Crystal & Space group & Method & Remark & E_mix (ref. GdNiAl and GdNiGa, both P-62m) [meV/atom] \\
\hline
AlGa2Gd3Ni3 & Amm2 & r2SCAN meta-GGA & doubtful: it includes the strain energy of another functional's geometry & -2.802 \\